DFT results

bare NiAl(110), surface Al atom (bonded to 6 Ni and 4 Al, and to Ni of the adsorbate; level with the adsorbate-free surface's top heavy atom) beside reacted Ni(CO)4 (split into C3NiO3 (on Al and Ni) and CO (on Ni)), coverage 1.08 per nm² by r2SCAN ΔSCF on r2SCAN+rVV10 geometries (remark: its lab check passed, but had no case like this; its calibration, in a metal, may not carry over; other products may be lower) -> aluminum 2p3/2 electron binding energy below the Fermi level after calibration against a single experimental peak 72.41 eV
wurtzite AlN (P6_3mc), substitutional B on the Al site, neutral charge state by HSE06 -> distance between B and its nearest N neighbour 1.65 Å, B–N stretching force constant for the nearest N atom 2.9 eV/Å², 2nd to 4th shortest B–N interatomic distance 1.69 Å, B–N stretching force constant for the 2nd to 4th nearest N atoms 0.6 eV/Å²
pair of neutral Zr and Pb atoms in vacuum, energies in the center-of-mass system, classical scattering by the repulsive branch of the lowest state identified by scalar-relativistic ωB97M-V (remark: not checked against measurements) -> transport cross-section σ_tr at E = 100 eV 5.77 Å², transport cross-section σ_tr at E = 300 eV 3.65 Å², transport cross-section σ_tr at E = 1000 eV 2.08 Å², transport cross-section σ_tr at E = 3000 eV 1.15 Å²
amorphous Si3N4 with surface densities of 4.3 NH2 and 4.3 NH per nm², MoO2Cl2 adsorbed on a full inhibitor layer of 1,2,4-triazole (bound by triazole + NH2* → C2H2N3* + NH3; 3.4 per nm²), less one molecule per cell,, 1.16 nm² of surface per supercell by transition-state theory on rev-vdW-DF2//r2SCAN+rVV10 (remark: not checked against measurements; one patch of a glass that a learned potential made; the slab has a lower form; with estimated vibrations) -> Arrhenius parameter E_a of molecular desorption at 400 °C 1.26 eV, base-10 logarithm of the rate constant for desorption of the intact molecule in s⁻¹ at 250 °C 6.0, base-10 logarithm of the rate constant for desorption of the intact molecule in s⁻¹ at 400 °C 8.7, base-10 logarithm of the rate constant for desorption of the intact molecule in s⁻¹ at 550 °C 10.4
SiH2(NHtBu)2 adsorbed on Si(111), with one CH3 on each top Si atom, undissociated, 0.65 molecules/nm² by r2SCAN+rVV10 (remark: not checked against measurements) -> adsorption energy (negative if bound) -0.50 eV
a-Al2O3/a-SiO2 stack, O atom (bonded to 1 Si at 1.60 Å and 1 Al at 1.76 Å with an angle of 143°; 1.4 Å into the amorphous SiO2 from the interface) in a stack by r2SCAN ΔSCF on HSE06 geometries (remark: atoms' shifts narrowly missed their lab check; one small model of the interface; includes this model's interface dipole) -> O 1s binding energy shift relative to the average inside the amorphous Al2O3 -0.59 eV
vacuum-separated HfO2 (101) slab containing 8 cation planes and constructed from the non-centrosymmetric orthorhombic structure (space group Pca2_1), polar axis along c, uptake of 3 HCl per face per 36 Å² cell, face polarity as cut by LDA on r2SCAN+rVV10 geometries (remark: not checked against measurements; the film left that phase as it relaxed, and what it became depends on the search; sensitive to the arrangement of H) -> vacuum level offset ΔE_vac (positive polar face minus negative polar face) -0.27 eV
O vacancy holding two H in amorphous InGaZnO4, site-averaged value by r2SCAN + transition-state theory (remark: a learned potential made the glass; not checked against measurements) -> log10 rate constant (s⁻¹) for the lowest-barrier conversion of two metal-bound H into one metal-bound H and a hydroxyl, q = 0, T = 100 °C -2.4, log10 rate constant (s⁻¹) for the lowest-barrier conversion of two metal-bound H into one metal-bound H and a hydroxyl, q = 0, T = 250 °C 2.1, log10 rate constant (s⁻¹) for the lowest-barrier conversion of two metal-bound H into one metal-bound H and a hydroxyl, q = 0, T = 400 °C 4.7